Calculated properties

* LaCuGa (Pnma): r2SCAN meta-GGA bulk modulus 59 GPa
* TlBiP2S6 (P2_1, No. 4): DFT (PBE) density 4.26 g/cm³, energy above competing phases -7 meV/atom, cohesive energy 3.34 eV/atom
* KLi2Ag2 (I4/mmm): the learned potential PET-MAD, at its own relaxed structure and not DFT's volume in a learned potential, at its own relaxed structure 24.63 Å³ per atom, formation energy in a learned potential, at its own relaxed structures 0.043 eV per atom, energy above rivals in a learned potential, at its own relaxed structures 180 meV per atom
* lithium scandium chloride (LiScCl3) (Fddd, No. 70): r2SCAN meta-GGA formation energy -2.08 eV per atom
* Fe4Ni5Ge3 (I-4m2): DFT (PBEsol) formation energy -0.17 eV per atom
* intermetallic Fe9Co16Al7 (Fm-3m, No. 225): r2SCAN meta-GGA density 7.47 g/cm³, energy above competing phases -2 meV/atom, cohesive energy 4.84 eV/atom, states at Fermi level 0.17 per eV per atom
* cesium gold sulfide (Cs12Au2S5) (Imm2, No. 44): DFT (PBE) energy above competing phases 24 meV/atom
* lithium thallium oxide (LiTlO) (P4/nmm, No. 129): rev-vdW-DF2 volume 15.1 Å³ per atom